Aniline adsorbed on TiN(111) surface with 1 ML of F at the lattice positions of the next N layer (supercell area of 0.93 nm²) was studied in optB88-vdW//r2SCAN+rVV10 (remark: not checked against measurements), where its molecular adsorption energy (negative if bound) equals -0.65 eV. Within optB88-vdW//r2SCAN+rVV10, 1-hexene adsorbed on clean Cu(111) (supercell area of 0.88 nm²) (remark: not checked against measurements) is found to have a molecular adsorption energy (negative if bound) of -0.75 eV. (tert-butyl)(dimethylamino)dimethylsilane adsorbed on amorphous HfO2 with 6.7 OH per nm² (1.19 nm² cell) was studied in r2SCAN+rVV10 (remark: not checked against measurements; one patch of a glass that a learned potential made), where its molecular adsorption energy (negative if bound) equals -1.19 eV. Within HSE06-D3(BJ)//r2SCAN+rVV10, (1-ethyl-1,4-cyclohexadiene)(ethylbenzene)ruthenium adsorbed on methylated amorphous SiO2 with 2.8 × 10¹⁴ Si-CH3/cm² and 1.4 × 10¹⁴ OH/cm² (SiOCH model) (supercell area of 1.45 nm²) (remark: not checked against measurements; one patch of a glass that a learned potential made; the slab may have a lower form) is found to have a molecular adsorption energy (negative if bound) of -1.01 eV.